First-principles data

Crystal & Case & Theory & Remark & Harmonic frequency [cm^-1] \\
\hline
(101)-oriented alpha-cristobalite SiO$_2$ with 4.9 Q3 Si-OH surface sites per nm² & band of the Si-O stretch of OH bonded to Si (the higher in wavenumber of 2 such; one mode per cell) at the reacting site before the step O-Hf(C5H5)(NMe2)2* → O-HfH(C5H5)(NMe2)* + MeN=CH2 (earlier: HfCp(NMe2)3 binds at O-H and loses NMe2 as HNMe2), cell area 1.6 nm² & rev-vdW-DF2 & such values missed their lab check in r2SCAN+rVV10 & 946 \\